Computed values

1. am-InGaZnO₄, In atom (with a share of the trapped electrons; neighbours O at 2.13, 2.16, 2.16 and 2.37 Å; nearest metal Zn at 2.58 Å; 4.56 Å from the defect) at interstitial H (charge -1; as a hydroxyl; nearest metals Ga at 2.5 Å, Ga at 2.5 Å, Zn at 2.6 Å, Zn at 3.0 Å and In at 3.3 Å): r²SCAN ΔSCF (remark: not checked against measurements; a learned potential made the glass; it may ionize in a larger cell; metals trap two of the electrons, and in HSE06 such forms are almost never as stable as charge +1; includes a lasting rearrangement of the glass; without the cell's charged background, about 0.2 eV higher per unit of positive charge) ΔBE(In 3d) relative to the In mean in the defect-free film -0.87 eV